At the HSE06 level, As6Ca4Cu8GeSn (I-42m) shows an electronic DOS in a window of about ±0.4 eV centered on the Fermi energy of 0.217 states/eV per atom.
At the GAM level, Nb2O9Pb3Sn (P-3m1) shows an electronic DOS in a window of about ±0.4 eV centered on the Fermi energy of 0.373 states/eV per atom.
According to HSE06, FLuO (R-3m) has a calculated band gap of 6.9 eV.
At the DD-RSH-CAM level, oxammite (C2H10N2O5) shows a calculated direct gap Eg,dir of 8.255 eV.
At the r2SCAN level, Ag2CdSiS3Te (Cm) shows an effective mass of electrons of 0.19 m₀.
At the rev-vdW-DF2 level, Ag2BaC2O6 (P-3) shows an effective mass of electrons of 0.68 m₀.
At the MGGAC level, BrFeN3O3 (P6_3mc) (under 3 GPa) (remark: doubtful) shows an effective mass of electrons of 4.95 m₀.
According to PET-MAD-S 1.6 (machine-learned potential), HgLi2S2Se2Sn (Fmm2) has a minimum optical phonon frequency ω_min at the Γ point (imaginary modes negative) of 45.45 1/cm.
According to HSE06, BCsF2H2 (P-4m2) (ordered, space group Pmm2, 67% unlike pairs) has a ΔHf of -1.7 eV/atom.
At the PBEsol level, La3Cu4Al4 (I-43m) shows a R(589 nm) of 63.09 %, a real part of the complex refractive index at 589 nm of 3.178, an imaginary part of the refractive index at 589 nm of 4.122, a real part of the complex refractive index at 193 nm of 0.999 and an imaginary part of the refractive index at 193 nm of 1.833.
According to BEEF-vdW, AlFe2GaRh2Ti2 (P-4m2) (under +2.25% shear between [100] and [001]) has an E_strained − E_unstrained of 2.318 meV/atom and a shearing stress of 2.503 GPa.
At the PBEsol level, scheelite O4SrW (uniaxial strain ∥ [110]: -3%) (remark: doubtful) shows an effective mass of electrons of 3.15 m₀.